{"formula": "Rb4PBr", "sg": "P-6m2", "xc": "RPBE", "computed smallest valence-to-conduction band gap at the same k-point [eV]": 0.470}
{"formula": "cubic Laves phase YAl2", "case": "constrained to the LuAl2 lattice", "xc": "WC", "density of states within about 0.2 eV of the Fermi energy [states/eV per atom]": 0.648}
{"formula": "Li3Cd", "sg": "Fm-3m", "case": "+1.5% uniaxial strain parallel to [111]", "xc": "DFT-LDA", "remark": "doubtful: the k-mesh, or the interpolation on it, may be too coarse", "density of states within about 0.2 eV of the Fermi energy [states/eV per atom]": 0.449, "mean Fermi speed [10⁵ m/s]": 7.704}
{"formula": "Nd2NiZn4Ga4", "sg": "P4/mmm", "xc": "DFT (PBE)", "cell length a [angstrom]": 4.327, "lattice parameter c [angstrom]": 11.34}
{"formula": "monoclinic MnSb2S4", "sg": "C2/m", "case": "+1.5% biaxial strain in (001), no Poisson relaxation", "xc": "r2SCAN+rVV10", "largest single-site spin moment (m_max) [μ_B]": 4.407, "E_strain [meV per atom]": 3.263, "average in-plane stress (tensile positive) [GPa]": 1.482}
{"formula": "ScB3N4", "sg": "Imm2", "xc": "r2SCAN+rVV10", "E_form [eV/atom]": -0.61}
{"formula": "tetragonal PbTiO3", "sg": "P4mm", "xc": "PW91", "remark": "doubtful: it relaxed to a cell whose proportions differ from the given one's by over 8%", "E_form [eV/atom]": -2.43, "measured": "formation enthalpy -286.5 kcal/mol (distorted CaTiO3 type, 298 K)"}
{"formula": "HfNbCN", "sg": "P3m1", "case": "constrained to the TaNbCN lattice", "xc": "DFT (PBEsol)", "density of states within about 0.2 eV of the Fermi energy [states/eV per atom]": 0.641, "mean Fermi speed [10⁵ m/s]": 3.875}